Simulation summary

clean (111) facet of Cu, reaction Ru(tmm)(CO)3 → Ru(tmm)(CO)2* + CO* (Ru(tmm)(CO)3 = tricarbonyl(trimethylenemethane)ruthenium) at a full inhibitor layer of 1-hexene (bound by BuCHCH2 → C6H11* + ½ H2; 2.7 per nm²), less one molecule per cell,, 10 Pa gas pressure, 1.48 nm² cell by transition-state theory on rev-vdW-DF2//r2SCAN+rVV10 (remark: not checked against measurements; an unconfirmed saddle; the inhibitors move aside, over an unknown barrier; the product can fall back, so it assumes a further step that takes 1 s; with estimated vibrations) => log10 of the net rate per site in s⁻¹, ignoring competing reactions (150 °C) -1.3, log10 of the net rate per site in s⁻¹, ignoring competing reactions (250 °C) -3.0, log10 of the net rate per site in s⁻¹, ignoring competing reactions (350 °C) -4.6
clean (0001) facet of Ru, reaction C4H7O2* + H2 → nPrCOOH + H* at a full inhibitor layer of butanoic acid (bound by nPrCOOH → C4H7O2* + ½ H2; 6.3 per nm²), 10 Pa gas pressure, 1.57 nm² cell by transition-state theory on rev-vdW-DF2//r2SCAN+rVV10 (remark: r2SCAN+rVV10 missed its lab check on layers' densities and losses) => log10 of the net rate per site in s⁻¹, ignoring competing reactions (150 °C) -6.1, log10 of the net rate per site in s⁻¹, ignoring competing reactions (250 °C) -3.2, log10 of the net rate per site in s⁻¹, ignoring competing reactions (350 °C) -2.1, log10 of the net rate per site in s⁻¹, ignoring competing reactions (450 °C) -1.4
amorphous WO3 with an OH density of 4.1 nm⁻², as a model of native W oxide, reaction Ru(EtCp)(dmpd) → C14H19Ru* + H* (by C-H scission; Ru(EtCp)(dmpd) = (2,4-dimethylpentadienyl)(ethylcyclopentadienyl)ruthenium), 10 Pa gas pressure, 1.46 nm² cell by transition-state theory on rev-vdW-DF2//r2SCAN+rVV10 (remark: this method missed its lab check on sticking probabilities; a by-product's leaving isn't counted; an upper limit; from a constrained structure, not a true saddle; its electronic state is in doubt; one patch of a glass that a learned potential made; the product can fall back, so it assumes a further step that takes 1 s; with estimated vibrations) => log10 of the net rate per site in s⁻¹, ignoring competing reactions (150 °C) -16.9, log10 of the net rate per site in s⁻¹, ignoring competing reactions (250 °C) -16.4, log10 of the net rate per site in s⁻¹, ignoring competing reactions (350 °C) -16.1, log10 of the net rate per site in s⁻¹, ignoring competing reactions (450 °C) -15.9
wurtzite ZnO(0001) surface hydroxylated with 5.6 OH/nm² at bridging sites, reaction O-H* + Hf(NMe2)4 → O-Hf(NMe2)3* + HNMe2 (Hf(NMe2)4 = tetrakis(dimethylamido)hafnium) at a full inhibitor layer of aniline (bound by aniline + OH* → C6H6N* + H2O; 4.9 per nm²), 10 Pa gas pressure, 1.44 nm² cell by transition-state theory on optB88-vdW//r2SCAN+rVV10 (remark: not checked against measurements; from a constrained structure, not a true saddle; the final products' energy is unknown; the polar slab has an unscreened field; with estimated vibrations) => log10 of the net rate per site in s⁻¹, ignoring competing reactions (150 °C) -80.3, log10 of the net rate per site in s⁻¹, ignoring competing reactions (250 °C) -66.4, log10 of the net rate per site in s⁻¹, ignoring competing reactions (350 °C) -57.0
a-MoO3 with 4.1 OH/nm² (Mo native oxide model), reaction Ru(tmm)(CO)3 → Ru(tmm)(CO)2* + CO (Ru(tmm)(CO)3 = tricarbonyl(trimethylenemethane)ruthenium) at a full inhibitor layer of ethanol (bound by EtOH + OH* → C2H5O* + H2O; 3.4 per nm²), less one molecule per cell,, 10 Pa gas pressure, 1.46 nm² cell by transition-state theory on rev-vdW-DF2//r2SCAN+rVV10 (remark: not checked against measurements; from a constrained structure, not a true saddle; one patch of a glass that a learned potential made; with estimated vibrations) => log10 of the net rate per site in s⁻¹, ignoring competing reactions (150 °C) -12.0, log10 of the net rate per site in s⁻¹, ignoring competing reactions (250 °C) -9.7, log10 of the net rate per site in s⁻¹, ignoring competing reactions (350 °C) -8.0
amorphous SiO2 with 4.1 OH/nm², reaction O-H* + GaCl3 → O-GaCl2* + HCl at a full inhibitor layer of (dimethylamino)trimethylsilane (bound by SiMe3(NMe2) + H* → SiC3H9* + C2H7N; 2.8 per nm²), less one molecule per cell,, 10 Pa gas pressure, 1.45 nm² cell by transition-state theory on optB88-vdW//r2SCAN+rVV10 (remark: not checked against measurements; one patch of a glass that a learned potential made; the slab has a lower form; with estimated vibrations) => log10 of the net rate per site in s⁻¹, ignoring competing reactions (150 °C) 2.5, log10 of the net rate per site in s⁻¹, ignoring competing reactions (250 °C) 2.0, log10 of the net rate per site in s⁻¹, ignoring competing reactions (350 °C) 1.5
clean (110) facet of W, reaction HfCl4 → HfCl3* + Cl* at a full inhibitor layer of (dimethylamino)dimethyl(3,3,3-trifluoropropyl)silane (bound by SiMe2(C2H4CF3)(NMe2) → SiC6H13NF3* + CH3*; 1.3 per nm²), 10 Pa gas pressure, 1.48 nm² cell by transition-state theory on optB88-vdW//r2SCAN+rVV10 (remark: not checked against measurements; the inhibitors move aside, over an unknown barrier; the product can fall back, so it assumes a further step that takes 1 s; with estimated vibrations) => log10 of the net rate per site in s⁻¹, ignoring competing reactions (150 °C) -0.4, log10 of the net rate per site in s⁻¹, ignoring competing reactions (250 °C) -0.3, log10 of the net rate per site in s⁻¹, ignoring competing reactions (350 °C) -1.7
NH2- and H-passivated Si(100)-(2×1) with one of each on every dimer and the NH2 groups lined up on a single side of the row, reaction Si-H* + MoCl5 → Si-Cl* + MoHCl4 at a full inhibitor layer of butanethiol (bound by BuSH + NH2* → C4H9S* + NH3; 3.4 per nm²), 10 Pa gas pressure, 1.18 nm² cell by transition-state theory on rev-vdW-DF2//r2SCAN+rVV10 (remark: not checked against measurements; from a constrained structure, not a true saddle; the true top may be higher; with estimated vibrations) => log10 of the net rate per site in s⁻¹, ignoring competing reactions (250 °C) -2.2, log10 of the net rate per site in s⁻¹, ignoring competing reactions (400 °C) -2.2, log10 of the net rate per site in s⁻¹, ignoring competing reactions (550 °C) -2.1
(0001) facet of hexagonal La2O3 bearing 10.0 hydroxyl (OH) groups per square nanometer, reaction O-H* + HfCl4 → O-HfCl3* + HCl, 10 Pa gas pressure, 1.20 nm² cell by transition-state theory on r2SCAN+rVV10 (remark: this method missed its lab check on sticking probabilities; a higher saddle may lie on the way; includes a rearrangement of the surface; other bonds change too; the saddle may be that of another motion; the slab has a lower form; the surface has many forms, and lower ones may exist) => log10 of the net rate per site in s⁻¹, ignoring competing reactions (250 °C) 0.4, log10 of the net rate per site in s⁻¹, ignoring competing reactions (350 °C) 2.9, log10 of the net rate per site in s⁻¹, ignoring competing reactions (450 °C) 3.9
Ge(100) (2×1) reconstructed surface with every dimer atom capped by one H, reaction Ru(tmm)(CO)3 → Ru(tmm)(CO)2* + CO (Ru(tmm)(CO)3 = tricarbonyl(trimethylenemethane)ruthenium), 10 Pa gas pressure, 1.28 nm² cell by transition-state theory on r2SCAN+rVV10 (remark: this method missed its lab check on sticking probabilities; with estimated vibrations) => log10 of the net rate per site in s⁻¹, ignoring competing reactions (150 °C) -14.3, log10 of the net rate per site in s⁻¹, ignoring competing reactions (250 °C) -11.4, log10 of the net rate per site in s⁻¹, ignoring competing reactions (350 °C) -9.4, log10 of the net rate per site in s⁻¹, ignoring competing reactions (450 °C) -8.0
TiN(100) (clean surface), reaction [C8H17S]* + Mo(CO)6 → [C8H17S]Mo(CO)5* + CO at a full inhibitor layer of 1-octanethiol (bound by OctSH → C8H17S* + ½ H2; 5.6 per nm²), less one molecule per cell,, 10 Pa gas pressure, 1.78 nm² cell by transition-state theory on r2SCAN+rVV10 (remark: not checked against measurements; from a constrained structure, not a true saddle; its electronic state is in doubt; the final products' energy is unknown; the reference layer relaxed to a lower form; with estimated vibrations) => log10 of the net rate per site in s⁻¹, ignoring competing reactions (150 °C) -33.8, log10 of the net rate per site in s⁻¹, ignoring competing reactions (250 °C) -27.7, log10 of the net rate per site in s⁻¹, ignoring competing reactions (350 °C) -23.6
amorphous HfO2 with 6.7 OH/nm², reaction O-H* + HfCl4 → O-HfCl3* + HCl at a full inhibitor layer of FC6H4NH2 (bound by FC6H4NH2 + OH* → C6H5NF* + H2O; 3.3 per nm²), less one molecule per cell,, 10 Pa gas pressure, 1.19 nm² cell by transition-state theory on rev-vdW-DF2//r2SCAN+rVV10 (remark: not checked against measurements; one patch of a glass that a learned potential made; with estimated vibrations) => log10 of the net rate per site in s⁻¹, ignoring competing reactions (150 °C) -5.9, log10 of the net rate per site in s⁻¹, ignoring competing reactions (250 °C) -2.3, log10 of the net rate per site in s⁻¹, ignoring competing reactions (350 °C) 0.2
amorphous Al2O3 with 7.2 OH/nm², reaction O-[C5H10F3Si]* + MoO2Cl2 → O-MoOCl2(O[C5H10F3Si])* at a full inhibitor layer of (dimethylamino)dimethyl(3,3,3-trifluoropropyl)silane (bound by SiMe2(C2H4CF3)(NMe2) + H* → SiC5H10F3* + C2H7N; 1.8 per nm²), 10 Pa gas pressure, 1.11 nm² cell by transition-state theory on optB88-vdW//r2SCAN+rVV10 (remark: not checked against measurements; one patch of a glass that a learned potential made; the product can fall back, so it assumes a further step that takes 1 s; the slab has a lower form; with estimated vibrations) => log10 of the net rate per site in s⁻¹, ignoring competing reactions (250 °C) -9.6, log10 of the net rate per site in s⁻¹, ignoring competing reactions (400 °C) -10.8, log10 of the net rate per site in s⁻¹, ignoring competing reactions (550 °C) -11.6
bare C54-phase TiSi2(001), reaction Ru(PhEt)(Et-chd) → Ru(PhEt)* + Et-chd* (with further changes of bonds; Ru(PhEt)(Et-chd) = (1-ethyl-1,4-cyclohexadiene)(ethylbenzene)ruthenium), 10 Pa gas pressure, 1.57 nm² cell by transition-state theory on r2SCAN+rVV10 (remark: this method missed its lab check on sticking probabilities; a by-product's leaving isn't counted; a higher saddle may lie on the way; crowded by its periodic images; other bonds change too; the adsorbed molecule has a nearly broken bond; the product can fall back, so it assumes a further step that takes 1 s; the saddle may be that of another motion; the slab has a lower form) => log10 of the net rate per site in s⁻¹, ignoring competing reactions (150 °C) 0.1, log10 of the net rate per site in s⁻¹, ignoring competing reactions (250 °C) 0.0, log10 of the net rate per site in s⁻¹, ignoring competing reactions (350 °C) 0.0, log10 of the net rate per site in s⁻¹, ignoring competing reactions (450 °C) -0.1
amorphous Si3N4, surface groups: 4.3 NH2/nm² + 4.3 NH/nm², reaction N-H* + Si(NCO)4 → N-Si(NCO)3* + HNCO, 10 Pa gas pressure, 1.16 nm² cell by transition-state theory on optB88-vdW//r2SCAN+rVV10 (remark: r2SCAN+rVV10 missed its lab check on sticking probabilities; its edge-sharing tetrahedra may be unusually reactive; one patch of a glass that a learned potential made; the slab has a lower form) => log10 of the net rate per site in s⁻¹, ignoring competing reactions (150 °C) 2.8, log10 of the net rate per site in s⁻¹, ignoring competing reactions (250 °C) 1.4, log10 of the net rate per site in s⁻¹, ignoring competing reactions (350 °C) 0.5, log10 of the net rate per site in s⁻¹, ignoring competing reactions (450 °C) -0.1
clean (111) facet of Pt, reaction HfCl4 → HfCl3* + Cl* at a full inhibitor layer of butylphosphonic acid (bound by BuPO3H2 → PC4H10O3* + ½ H2; 4.8 per nm²), less one molecule per cell,, 10 Pa gas pressure, 1.67 nm² cell by transition-state theory on r2SCAN+rVV10 (remark: not checked against measurements; an unconfirmed saddle; the product can fall back, so it assumes a further step that takes 1 s; the reference layer relaxed to a lower form; with estimated vibrations) => log10 of the net rate per site in s⁻¹, ignoring competing reactions (150 °C) -2.1, log10 of the net rate per site in s⁻¹, ignoring competing reactions (250 °C) -1.5, log10 of the net rate per site in s⁻¹, ignoring competing reactions (350 °C) -1.1